Formula; Symmetry; Case; Method; Result
CoAg2Cu; P3m1; copper-site cadmium (next to 3 Ag, 3 Co and 6 Cu), 16.7% Cd; DFT (LDA); "DOS within ~0.4 eV of EF 0.662 states/eV per atom; spin polarization near EF -51.13 %; total spin magnetic moment of the cell 9.53 Bohr magnetons; highest spin moment of any atom 1.678 Bohr magnetons"
HfNbTi2C4; P-1; -; DFT (PBEsol); DOS within ~0.4 eV of EF 0.241 states/eV per atom
TiAl3-type Pd3In; I4/mmm; -; BEEF-vdW; DOS within ~0.4 eV of EF 0.513 states/eV per atom
Nb5Si3; Fmmm; -; optB88-vdW; DOS within ~0.4 eV of EF 0.430 states/eV per atom
Zn3Al3Ga2; R-3m; -; DFT (r2SCAN); "DOS within ~0.4 eV of EF 0.300 states/eV per atom; second-order elastic constant C12 53.68 GPa; isotropic shear modulus μ (Hill approximation) 19.15 GPa; Young's modulus (Voigt–Reuss–Hill average) 52.86 GPa; Poisson's ratio (Hill) 0.381; vL (polycrystal) 4.253 km/s"
Au2In; Cmc21; indium-site cadmium, 1 in 12; HISS; DOS within ~0.4 eV of EF 0.227 states/eV per atom
Nb6Zn7; R-3m; niobium-site zirconium (15-fold site), 1 in 24; DFT (r2SCAN); DOS within ~0.4 eV of EF 0.607 states/eV per atom
Fe3Si; P4/mmm; neutral Fe vacancy (next to 4 Fe and 4 Si), 32-atom cell; DFT (r2SCAN); "DOS within ~0.4 eV of EF 0.758 states/eV per atom; spin polarization near EF -26.19 %; total spin magnetic moment of the cell 47.93 Bohr magnetons; highest spin moment of any atom 2.658 Bohr magnetons"
TaTcIrAl; F-43m; tantalum-site niobium, 25% Nb; AM05; DOS within ~0.4 eV of EF 0.109 states/eV per atom
Ba2Au5As3; P-4m2; neutral krypton interstitial, 30-atom cell; DFT (r2SCAN); DOS within ~0.4 eV of EF 0.273 states/eV per atom
PdIn; P6/mmm; indium-site cadmium (site 2 of 2), 1 in 18; DFT (r2SCAN); DOS within ~0.4 eV of EF 0.380 states/eV per atom
L12 TaCo3; -; cobalt-site silver, 1 in 24; optB86b-vdW; DOS within ~0.4 eV of EF 1.037 states/eV per atom
Ta3GaN; Cmcm; -; r²SCAN-L; DOS within ~0.4 eV of EF 0.406 states/eV per atom
Mg5Zn2In; Fmmm; neutral magnesium monovacancy (4-fold site), 32-atom cell; DFT (PBEsol); DOS within ~0.4 eV of EF 0.381 states/eV per atom
FeIr4; C2/m; -; r²SCAN+rVV10; "DOS within ~0.4 eV of EF 0.772 states/eV per atom; highest spin moment of any atom 3.204 Bohr magnetons"
Ta2VC2Si; I4mm; neutral silicon monovacancy, 30-atom cell; r²SCAN+SOC; DOS within ~0.4 eV of EF 0.368 states/eV per atom
Ti4NbCN4; R-3m; neutral titanium monovacancy (next to 6 N), 40-atom cell; r²SCAN+SOC; DOS within ~0.4 eV of EF 0.326 states/eV per atom
ZrCu7Al5; Cm; -; HSE03; DOS within ~0.4 eV of EF 0.239 states/eV per atom
Cu3Sn; P63/mmc; copper-site manganese, 16.7% Mn; WC; "DOS within ~0.4 eV of EF 0.432 states/eV per atom; spin polarization near EF -26.00 %; total spin magnetic moment of the cell 3.647 Bohr magnetons; highest spin moment of any atom 3.308 Bohr magnetons"
Pb2HfNbO6; Fm-3m; -; rMS-RPBEl; DOS within ~0.4 eV of EF 0.385 states/eV per atom
TaMo2; P4/mmm; -; DFT (PBEsol); DOS within ~0.4 eV of EF 0.519 states/eV per atom
Mn4PSb2As; Pm; -; HSE12s; "DOS within ~0.4 eV of EF 0.381 states/eV per atom; spin polarization near EF -17.63 %; highest spin moment of any atom 3.862 Bohr magnetons"
BaAuP; P63/mmc; phosphorus-site tin, 5.56% Sn; hybrid DFT (HSE06); DOS within ~0.4 eV of EF 0.093 states/eV per atom
A15 W; -; -; DFT (PBEsol); DOS within ~0.4 eV of EF 0.439 states/eV per atom